DFT results

compound  space group  case  theory  superconducting critical temperature Tc at a hole concentration of 0.1 per atom [K]  superconducting transition temperature from anisotropic theory with 0.1 holes per atom [K]  electron-phonon coupling constant λ at a doping of 0.1 holes per atom  logarithmic average phonon frequency ω_log at 0.1 holes per atom [meV]
c-boron phosphide  -  carriers: holes, per-atom: 0.1  PBEsol  1.5  1.4  0.37  57.7
strontium tin telluride (Sr4SnTe5)  C2/m  carriers: holes, per-atom: 0.1  PBEsol  12.2  12.0  2.08  6.2